Calculated properties

- Ag<sub>4</sub>PdNi (Pmmm): PBEsol formation energy 0.09 eV per atom
- Hf<sub>2</sub>AlNaO<sub>6</sub> (R3): MACE-MPA-0+D3(BJ) (machine-learned potential) shear modulus (VRH average) 86.94 GPa, Young's modulus (Voigt–Reuss–Hill average) 220.0 GPa, C11 282.5 GPa, C12 112.5 GPa, C13 86.30 GPa, C33 271.2 GPa
- Mo<sub>3</sub>Ta<sub>4</sub> (P6/mmm): PBEsol lowest zone-center optical phonon frequency (negative if imaginary) 91.47 cm⁻¹, phonon-limited in-plane resistivity ρ<sub>ab</sub> at 300 K 46.10 μΩ-cm, ρ<sub>c</sub> (phonon-limited, 300 K) 44.49 μΩ-cm, total EPC strength λ 0.776, electronic mean free path ℓ at 300 K 3.036 nm
- LaIrSn3 (I4mm): N12 volume 24.4 Å³ per atom
- NiNb (P4/mmm), keeping the VNi lattice: LDA lowest zone-center optical phonon frequency (negative if imaginary) 244.7 cm⁻¹
- In<sub>2</sub>GeO (I-42d): HSE06 C33 105.6 GPa, C44 33.79 GPa, Poisson's ratio (Hill) 0.370
- delafossite CuYO<sub>2</sub> (R-3m), sheared by +4.5% between the [11-20] and [1-100] axes: HSE06 calculated energy gap 3.83 eV; vs measured: unstrained CuYO2 (phase not stated): optical gap 3.5 eV
- CaYTiPt2 (I-4m2), on the lattice of CaScTiPt2: r2SCAN intrinsic resistivity at 300 K 59.7 μΩ-cm